First-principles data

Measurements on CdCl2 (CdCl2 type, R-3m) find a formation enthalpy of -93.6 kcal/mol, or -1.35 eV/atom (298 K).
Q: What does r2SCAN+rVV10 give for CdCl2 in Pnnm?
A: The E_f is -1.41 eV per atom.

Task: estimate the r2SCAN+rVV10 result for AlLa2Cl in I4_1/amd, no. 141.
Answer: E_f -1.15 eV per atom

Q: What does r2SCAN+rVV10 give for HgAgSI in P2_12_12_1, no. 19?
A: The E_f is -0.26 eV per atom.

Q: What does r2SCAN+rVV10 give for BaNa4Te2 in R-3m, no. 166?
A: The E_f is -0.99 eV per atom.

Q: What does rev-vdW-DF2 give for InSiTe3 in P-31m, no. 162?
A: The E_f is -0.19 eV per atom.

Task: estimate the r2SCAN+rVV10 result for α-mercurous molybdate.
Answer: E_f -1.39 eV per atom

When AgBiSe2 (P-3m1) is measured, the formation enthalpy is -94.1 kJ/mol, or -0.244 eV/atom (298 K, EMF).
Q: What does r2SCAN+rVV10 give for silver bismuth selenide in I4_1/amd, no. 141?
A: The E_f is -0.28 eV per atom.

Q: What does r2SCAN+rVV10 give for LiCu2P2 in I4/mmm?
A: The E_f is -0.38 eV per atom.

Q: What does r2SCAN give for rock-salt zirconium monosulfide?
A: The E_f is -1.57 eV per atom.

Q: What does r2SCAN+rVV10 give for ZnYNaSe3 in R3m, no. 160?
A: The E_f is -1.56 eV per atom.

Task: estimate the r2SCAN result for Cu6P2S in Immm, no. 71.
Answer: E_f -0.13 eV per atom

Task: estimate the r2SCAN result for cesium tetrathioantimonate in I-43m, no. 217.
Answer: E_f -1.07 eV per atom